Calculated properties

Task: estimate the harmonic transition-state theory on rev-vdW-DF2 result for the reaction Mo(CH2CHCHCH2)3* → Mo(CH2CHCHCH2)2(CH2CHCCH2)* + H* on Mo(110) precovered with 9.1 CO per nm² (1.75 nm² cell) (remark: this method missed its lab check on clean surfaces' barriers; the program warned about an electronic state; includes a transfer of charge that depends on the cell, and is probably overstated; may be too fast, as any rise to the separated fragments isn't counted).
Answer: log10(k_1/s⁻¹), forward step, T = 200 °C 2.6, log10(k_1/s⁻¹), forward step, T = 300 °C 4.1 and log10(k_1/s⁻¹), forward step, T = 400 °C 5.2

Q: What does G0W0@ωB97X-D3(BJ)//ωB97X-D3(BJ) give for gaseous GaMe2(hfac) (name: (hexafluoroacetylacetonato)dimethylgallium) (remark: not checked against measurements)?
A: The E_B of occupied level 8 (numbered from the HOMO, degenerate levels grouped) is 15.2 eV, the E_B of occupied level 9 (numbered from the HOMO, degenerate levels grouped) is 15.6 eV, the E_B of occupied level 10 (numbered from the HOMO, degenerate levels grouped) is 15.7 eV, the E_B of occupied level 11 (numbered from the HOMO, degenerate levels grouped) is 16.2 eV, the E_B of occupied level 12 (numbered from the HOMO, degenerate levels grouped) is 16.3 eV and the E_B of occupied level 13 (numbered from the HOMO, degenerate levels grouped) is 17.1 eV.